We ran RPBE on r²SCAN geometries on Ru migration by the vacancy mechanism in RuSi (Pm-3m) (self-diffusion) (remark: not checked against measurements; sensitive to the numerical settings; activation energies built on it missed their lab check) and found that its migration barrier (in all three dimensions) is 3.59 eV.
We ran DFT (PBEsol) on diffusion of the interstitial C along the (131) twin boundary in C54 TiSi2 (with a the shortest axis and c the longest) (remark: not checked against measurements) and found that its migration barrier (along [10-1]) is 2.10 eV, its migration barrier (in the plane, perpendicular to [10-1]) is 2.32 eV, its migration barrier in the easiest direction minus the bulk's is 1.16 eV and its migration barrier in the easiest direction minus the bulk's, plus the segregation energy is -0.06 eV.
We ran PBEsol on r²SCAN geometries on Mg_i migration in tantalum nitride (P-6m2) (remark: not checked against measurements) and found that its migration barrier (within the (001) plane) is 3.05 eV, its upper bound on the migration barrier (in all three dimensions) is 4.62 eV and its solution energy at the highest saddle (against bulk Mg) is 13.11 eV.
When calcium diffusing by the vacancy mechanism in osmium (P63/mmc) (substituting for Os, as a complex with a vacant Os site) is calculated with PBEsol on r²SCAN geometries (remark: not checked against measurements), the migration barrier (within the (001) plane) is 3.10 eV, the upper bound on the migration barrier (in all three dimensions) is 3.27 eV, the top of the highest hop in which the guest moves (above the lowest guest-vacancy pair) is 0.60 eV and the solute-vacancy binding energy (positive if they attract) is 0.86 eV.
When diffusion of beryllium-site cadmium via beryllium vacancies in wurtzite beryllium oxide (path: the lowest for long-range travel within one plane, charge -2) is calculated with DFT (r2SCAN) (remark: not checked against measurements), the migration barrier is 2.12 eV.
We ran PBEsol on r²SCAN geometries on cadmium diffusing by the vacancy mechanism in dinickel silicide (Pnma) (replacing nickel, paired with a nickel vacancy, b the shortest and c the longest axis) (remark: not checked against measurements; activation energies built on it missed their lab check) and found that its migration barrier (along [100]) is 1.47 eV, its upper bound on the migration barrier (within the (001) plane) is 1.50 eV, its upper bound on the migration barrier (in all three dimensions) is 1.75 eV and its top of the highest hop in which the guest moves (above the lowest guest-vacancy pair) is 1.07 eV.
We ran PBEsol on r²SCAN geometries on Re_i migration in nickel disilicide (Fm-3m) (remark: not checked against measurements) and found that its migration barrier (in all three dimensions) is 4.92 eV and its solution energy at the highest saddle (against bulk Re) is 5.71 eV.
When diffusion of the Al self-interstitial along the coincidence interface of IrAl(110) with O-terminated α-quartz SiO2(0001) (matched at 10:6 surface cells, rotated by 0°, SiO2 strained by 1.4% and -0.6%) is calculated with DFT (PBEsol) (remark: the same calculation in r2SCAN missed its lab check; an idealized interface), the migration barrier (along [001]) is 2.41 eV, the migration barrier (along [1-10]) is 2.22 eV, the migration barrier in the easiest direction minus the bulk's is 1.71 eV and the migration barrier in the easiest direction minus the bulk's, plus the segregation energy is -8.47 eV.
We ran DFT (r2SCAN) on zirconium diffusing by the vacancy mechanism in titanium silicon carbide (P63/mmc) (substituting for Si, as a complex with a vacant Si site) (remark: not checked against measurements; activation energies built on it missed their lab check) and found that its migration barrier (within the (001) plane) is 1.08 eV and its top of the highest hop in which the guest moves (above the lowest guest-vacancy pair) is 1.08 eV.
When Cd migration by the vacancy mechanism in NbC (Fm-3m) (on C's site, paired with a vacancy of C) is calculated with PBEsol on r²SCAN geometries (remark: not checked against measurements; the ideal crystal is unstable in this method; activation energies built on it missed their lab check), the migration barrier (in all three dimensions) is 3.00 eV and the top of the highest hop in which the guest moves (above the lowest guest-vacancy pair) is 2.83 eV.
When Cr migration by the vacancy mechanism in Ti2AlC (P63/mmc) (on Al's site, paired with a vacancy of Al) is calculated with optB86b-vdW on r²SCAN geometries (remark: not checked against measurements; activation energies built on it missed their lab check), the migration barrier (within the (001) plane) is 0.79 eV and the top of the highest hop in which the guest moves (above the lowest guest-vacancy pair) is 0.53 eV.
We ran PBEsol on r²SCAN geometries on tantalum diffusing by the vacancy mechanism in AlNTi2 (P63/mmc) (substituting for Al, as a complex with a vacant Al site) (remark: not checked against measurements; activation energies built on it missed their lab check) and found that its migration barrier (within the (001) plane) is 0.91 eV and its top of the highest hop in which the guest moves (above the lowest guest-vacancy pair) is 0.86 eV.
When vanadium diffusing by the vacancy mechanism in ruthenium aluminide (Pm-3m) (from substitutional V on the Ru sublattice plus an Ru vacancy, the most stable pair having V on an Al site) is calculated with PBEsol on r²SCAN geometries (remark: not checked against measurements; an upper bound; activation energies built on it missed their lab check), the migration barrier (in all three dimensions) is 2.23 eV and the top of the highest hop in which the guest moves (above the lowest guest-vacancy pair) is 1.88 eV.
We ran DFT (r2SCAN) on Os migration by the vacancy mechanism in Nb2N (P-31m) (on Nb's site, paired with a vacancy of Nb) (remark: not checked against measurements; activation energies built on it missed their lab check) and found that its migration barrier (within the (001) plane) is 3.06 eV, its upper bound on the migration barrier (in all three dimensions) is 3.66 eV and its top of the highest hop in which the guest moves (above the lowest guest-vacancy pair) is 2.48 eV.
When Ni migration by the vacancy mechanism in Hf (P63/mmc) (on Hf's site, paired with a vacancy of Hf) is calculated with PBEsol on r²SCAN geometries (remark: not checked against measurements), the migration barrier (within the (001) plane) is 0.71 eV, the upper bound on the migration barrier (in all three dimensions) is 0.78 eV, the top of the highest hop in which the guest moves (above the lowest guest-vacancy pair) is 0.71 eV and the solute-vacancy binding energy (positive if they attract) is 0.09 eV.
We ran DFT (r2SCAN) on diffusion of the pair of substitutional Ni and a vacancy on Al sites in bulk CsCl-type IrAl (remark: not checked against measurements) and found that its migration barrier is 2.80 eV.
We ran RPBE on r²SCAN geometries on Na migration by the vacancy mechanism in W (Pm-3n) (on W's site, paired with a vacancy of W) (remark: not checked against measurements) and found that its migration barrier (along [010]) is 3.32 eV, its upper bound on the migration barrier (in all three dimensions) is 3.57 eV, its top of the highest hop in which the guest moves (above the lowest guest-vacancy pair) is 2.74 eV and its solute-vacancy binding energy (positive if they attract) is 1.11 eV.
When Ag_i migration in molybdenum monocarbide (P-6m2) is calculated with optB86b-vdW on r²SCAN geometries (remark: not checked against measurements), the migration barrier (within the (001) plane) is 1.84 eV, the migration barrier (in all three dimensions) is 3.32 eV, the solution energy at the highest saddle (against bulk Ag) is 13.08 eV, the energy of the true interstitial above the lowest form, where it takes a host atom's site is 1.25 eV and the migration barrier as a true interstitial, never resting on a host atom's site is 3.44 eV.
When Ge migration by the interstitial mechanism in NbB2 (P6/mmm) is calculated with PBEsol on r²SCAN geometries (remark: not checked against measurements; a lower path may be missing), the migration barrier (within the (001) plane) is 3.54 eV, the upper bound on the migration barrier (in all three dimensions) is 3.54 eV, the solution energy at the highest saddle (against bulk Ge) is 12.91 eV and the migration barrier as a true interstitial, never resting on a host atom's site is 0.48 eV.
We ran PBEsol on r²SCAN geometries on Mn migration by the vacancy mechanism in TiAl3 (I4/mmm) (starting from Mn on Al's site and a vacancy of Al, whose lowest pair has Mn moved to Ti's site) (remark: not checked against measurements; a lower, disordered structure isn't counted; an upper bound; activation energies built on it missed their lab check) and found that its migration barrier (within the (001) plane) is 0.97 eV, its upper bound on the migration barrier (in all three dimensions) is 1.46 eV and its top of the highest hop in which the guest moves (above the lowest guest-vacancy pair) is 0.88 eV.
When Br migration by the interstitial mechanism in θ-Al2O3 (C2/m) (path: the lowest for long-range travel along one line, charge +1) is calculated with DFT (PBEsol) (remark: not checked against measurements), the migration barrier is 0.30 eV, the migration volume (positive if pressure raises the barrier) is 2.3 Å³, the slope of the migration barrier with tensile biaxial strain in the (001) plane is -176 meV/% and the slope of the migration barrier with tensile strain under uniaxial stress along [100] is -55 meV/%.
We ran DFT (r2SCAN) on Sc migration by the vacancy mechanism in wurtzite ZnO (P63mc) (path: the lowest for long-range travel within one plane, on Zn's site, paired with a vacancy of Zn, charge -1) (remark: not checked against measurements) and found that its migration barrier is 1.22 eV.
When Ta_i migration in cubic boron arsenide (F-43m) (path: the lowest for long-range travel, charge +1) is calculated with DFT (r2SCAN) (remark: not checked against measurements), the migration barrier is 3.06 eV, the migration volume (positive if pressure raises the barrier) is 4.3 Å³, the slope of the migration barrier with tensile biaxial strain in the (001) plane (minimum over orientations) is -182 meV/%, the slope of the migration barrier with tensile biaxial strain in the (001) plane (maximum over orientations) is 123 meV/%, the slope of the migration barrier with tensile strain under uniaxial stress along [110] (minimum over orientations) is -144 meV/% and the slope of the migration barrier with tensile strain under uniaxial stress along [110] (maximum over orientations) is 90 meV/%.
When Li migration by the vacancy mechanism in Ag (Fm-3m) (on Ag's site, paired with a vacancy of Ag) is calculated with RPBE on r²SCAN geometries (remark: not checked against measurements), the migration barrier (in all three dimensions) is 0.54 eV, the top of the highest hop in which the guest moves (above the lowest guest-vacancy pair) is 0.31 eV and the solute-vacancy binding energy (positive if they attract) is 0.00 eV.
When diffusion of platinum-site molybdenum via platinum vacancies in platinum (path: the lowest for long-range travel) is calculated with RPBE (remark: an unconfirmed saddle), the migration barrier is 2.38 eV.
We ran DFT (PBEsol) on diffusion of the interstitial O along the coincidence interface of Si-terminated CoSi2(111) with Ru(0001) (heterointerface cell of 7:13 surface cells at 5.2°, Ru lattice strained to fit by 2% and 2%) (remark: the same calculation in r2SCAN missed its lab check; an idealized interface) and found that its migration barrier (along [-101]) is 1.51 eV, its migration barrier (along [1-21]) is 1.51 eV, its migration barrier in the easiest direction minus the bulk's is 0.62 eV and its migration barrier in the easiest direction minus the bulk's, plus the segregation energy is -0.15 eV.
When iridium diffusing by the vacancy mechanism in tantalum (Im-3m) (substituting for Ta, as a complex with a vacant Ta site) is calculated with PBEsol on r²SCAN geometries (remark: not checked against measurements), the migration barrier (in all three dimensions) is 2.07 eV, the top of the highest hop in which the guest moves (above the lowest guest-vacancy pair) is 2.07 eV and the solute-vacancy binding energy (positive if they attract) is 0.32 eV.
When Ni_i migration in N5Ta4 (I4/m) is calculated with PBEsol on r²SCAN geometries (remark: not checked against measurements), the migration barrier (along [001]) is 5.41 eV, the upper bound on the migration barrier (in all three dimensions) is 5.41 eV and the solution energy at the highest saddle (against bulk Ni) is 7.27 eV.
When diffusion of the interstitial O along the metastable form of the Σ5 (310)[001] symmetric tilt grain boundary in θ-CuAl2 is calculated with DFT (r2SCAN) (remark: not checked against measurements; metastable, as the host can rebuild around the defect), the migration barrier (along [001]) is 1.07 eV, the migration barrier (along [1-30]) is 2.09 eV, the migration barrier in the easiest direction minus the bulk's is -0.30 eV and the migration barrier in the easiest direction minus the bulk's, plus the segregation energy is -0.62 eV.
When in-plane migration of the substitutional Cu plus Al-site vacancy pair along the Σ3 (111)[1-10] symmetric tilt boundary of RhAl with the CsCl structure is calculated with RPBE (remark: not checked against measurements), the migration barrier (along [1-10]) is 1.98 eV, the migration barrier (along [11-2]) is 1.98 eV, the migration barrier in the easiest direction minus the bulk's is -0.26 eV and the migration barrier in the easiest direction minus the bulk's, plus the segregation energy is -0.90 eV.
When sodium diffusing by the vacancy mechanism in AlCTa2 (P63/mmc) (substituting for Al, as a complex with a vacant Al site) is calculated with PBEsol on r²SCAN geometries (remark: not checked against measurements; activation energies built on it missed their lab check), the migration barrier (within the (001) plane) is 0.84 eV and the top of the highest hop in which the guest moves (above the lowest guest-vacancy pair) is 0.70 eV.
When potassium diffusing by the vacancy mechanism in iridium monosilicide (Pnma) (replacing silicon, paired with a silicon vacancy, b the shortest and c the longest axis) is calculated with DFT (r2SCAN) (remark: not checked against measurements; the whole cell distorts, so it may depend on the cell's size; an upper bound; activation energies built on it missed their lab check), the migration barrier (along [010]) is 2.62 eV, the upper bound on the migration barrier (in all three dimensions) is 3.29 eV and the top of the highest hop in which the guest moves (above the lowest guest-vacancy pair) is 1.20 eV.